{"formula": "3C-SiC", "sg": "F-43m", "case": "Mn on Si's site, net spin 3 μB at charge 0 and 4 μB at charge -1", "xc": "HISS", "remark": "such values missed their lab check", "emission FWHM at 0 K for electron capture in charge state 0 [eV]": 0.35}